Simulation summary

With LDA, we obtain for orthorhombic ZrKF₅ in Immm a calculated Eg (direct) of 5.978 eV. Calculations on the (11-20) surface of Sc2PAs in R-3m (3.8 Å film) with r2SCAN+D3(BJ)+SOC (remark: doubtful: it includes the strain energy of another functional's geometry) yield a specific surface energy of 1.48 J/m2. Calculations on tetragonal Zn₄La₂MgSi₃ in P4̄m2 with OFR2 yield a formation energy per atom of -0.45 eV/atom. Calculations on S on the O site (S_O) in rhombohedral SrB₂MnO₆ in R3̄ (1 of 24 replaced) with HSE yield a calculated maximum bandgap in the neighbourhood of the Fermi energy of 2.743 eV, a calculated ε(lowest unoccupied) − ε(highest occupied) of 2.743 eV, a total magnetic moment per cell of 12 μ_B and a highest spin magnetic moment among all atomic sites of 2.819 μ_B. Calculations on monoclinic In₂Y₄O₉ in Cm with SevenNet-l3i5 (machine-learned potential) yield a formation energy per atom of -2.80 eV/atom. With r2SCAN+D3(BJ)-ATM+SOC, we obtain for the neutral Zr vacancy (V_Zr) in orthorhombic NbZrSb in Pnma (supercell size: 24 atoms, reference: pure elements) (remark: doubtful: it includes the strain energy of another functional's geometry) an E_f of 2.51 eV. With PET-MAD-S 1.6 (machine-learned potential), we obtain for Hg on the Tl site (Hg_Tl) in monoclinic TlKTe₅ in Cm (1 of 4 replaced) a substitution energy of 1.01 eV. Calculations on Ti on the Mn site (Ti_Mn) in CrB-type manganese monoboride (1 of 12 replaced) with PBEsol+DMFT yield a maximum dynamically screened moment of a d shell in the paramagnetic state of 1.383 μ_B and a max. instantaneous d moment of 2.296 μ_B. Calculations on B on the C site (B_C) (site 1 of 2) in orthorhombic LaNaC₂O₆ in Pmc2₁ (1 of 8 replaced) with LAK yield a highest spin magnetic moment among all atomic sites of 0.091 μ_B. Calculations on P on the C site (P_C) (site 2 of 3) in rhombohedral W₄Ti₄C₅ in R3m (1 of 10 replaced) with GGA-PBEsol yield a substitution energy of 1.79 eV. With r²SCAN, we obtain for a (110)-oriented surface of tetragonal Au₄TiMg in P4/mmm (film 4.8 angstroms in thickness) an electronic density of states near the Fermi level (within about 0.2 eV) of 0.867 states/eV per atom. Calculations on a (001)-oriented surface of orthorhombic AlCu₂ in Cmcm (film 4.2 angstroms in thickness) with mBEEF yield a WF of 4.89 eV. With MACE-MPA-0 (machine-learned potential), we obtain for hexagonal AgYbGe in P6̄2m a GH of 31.30 GPa, a modulus of elasticity (Hill average) of 80.20 GPa, a second-order elastic constant C11 of 100.2 GPa, a second-order elastic constant C12 of 35.40 GPa, a second-order elastic constant C13 of 49.79 GPa and a second-order elastic constant C33 of 80.04 GPa. Experiment gives it a C11 of 61.8 GPa (hexagonal, single crystal, 4.2 K, zero field, ultrasonic phase comparison) and a C33 of 39.7 GPa (ZrNiAl type, single crystal, 4.2 K, ultrasonic phase comparison). Calculations on As substituting for Se (next to 6 Pb) in Pb3Sn2S3Se2 in Cm (1 in 6) with r²SCAN (remark: doubtful: the cells may differ in a second way, such as a distortion that only some of them made, so their differences needn't come from the stated change) yield an a of 7.445 Å, a b-axis lattice constant of 4.228 Å, a lattice parameter c of 17.41 Å and a volume change per atom of 0.771 %. Calculations on Ga on the Ge site (Ga_Ge) in L12 Ni₃Ge in Pm3̄m (1 of 8 replaced) with r²SCAN yield an a of 3.533 Å, a ⟨dNN⟩ (dopant site, 12-fold coordination) of 2.504 Å and a volume change per atom of 0.013 %. With LDA, we obtain for cubic Cu₄RuTa in F4̄3m a calculated band gap of 0.00 eV. Calculations on tetragonal TiAg₄Te₄ in I4̄2m with r²SCAN yield an average volume per atom of 29.4 Å³ per atom. Calculations on a sheet of MnNiS4 in C2/m (1 layer) with MS-PBEl yield a highest spin magnetic moment among all atomic sites of 2.946 μ_B. Calculations on the neutral Ca vacancy (V_Ca) in monoclinic calcium stannate in P2₁/c (40 atoms per supercell) with GGA-PBEsol yield a total magnetic moment per cell of 2 μ_B and a highest spin magnetic moment among all atomic sites of 0.425 μ_B. With v2-sregTM, we obtain for orthorhombic Pt₂Mo in Cmcm an electronic density of states near the Fermi level (within about 0.4 eV) of 0.583 states/eV per atom. Calculations on Mn5Cr3Co4Ge4 in P-43m with MACE-MPA-0 (machine-learned potential) yield a formation energy per atom of -0.16 eV/atom. With r²SCAN, we obtain for cubic FeLaF₆ in Fm3̄m a net spin moment of 0.62 μ_B/atom. With r2SCAN+SOC, we obtain for a (101̄0)-oriented surface of trigonal Ag₂PtMg₆ in P3̄m1 (film 4.1 angstroms in thickness) (remark: doubtful: it includes the strain energy of another functional's geometry) a specific surface energy of 1.01 J/m2. With PBEsol+DMFT, we obtain for a (100)-oriented surface of tetragonal MnMgP in P4/nmm (film 5.6 angstroms in thickness) a maximum dynamically screened moment of a d shell in the paramagnetic state of 3.446 μ_B and a max. instantaneous d moment of 3.595 μ_B. Calculations on a neutral Pd interstitial (Pdᵢ) in rhombohedral In₄Pd₃Pt in R3 (supercell size: 32 atoms, reference: pure elements) with PET-OMAD-S (machine-learned potential) yield an E_f of 2.29 eV. With SevenNet-0 (machine-learned potential), we obtain for trigonal SnInPt₄Ba₂ in P3̄m1 a bulk modulus K of 70 GPa. Calculations on monoclinic Al₈Mn₄Lu in C2/m with r²SCAN yield an electronic density of states near the Fermi level (within about 0.4 eV) of 0.564 states/eV per atom. With PET-MAD-S 1.6 (machine-learned potential), we obtain for hexagonal GaIr₃Y₂ in P6₃/mmc an average volume per atom of 17.8 Å³ per atom. Calculations on a (110)-oriented surface of tetragonal Nb₂Ti in I4/mmm (film 11.5 angstroms in thickness) with GGA-PBEsol yield a calculated band gap of 0.00 eV. Calculations on Sn on the P site (Sn_P) in triclinic Mn₂MgP₂O₈F₂ in P1̄ (1 of 4 replaced) with HSE yield an a of 5.123 Å, a b-axis lattice constant of 5.581 Å, a lattice parameter c of 7.077 Å, a ⟨dNN⟩ (dopant site, 4-fold coordination) of 1.952 Å and a volume change per atom of 1.839 %. Calculations on the (110) surface of Mn2FeAs in F-43m (8.0 Å film) with GGA-PBEsol (remark: doubtful) yield a WF of 4.54 eV. Calculations on monoclinic AlGaPSb in Cm with MACE-MPA-0 (machine-learned potential) yield an average volume per atom of 25.0 Å³ per atom.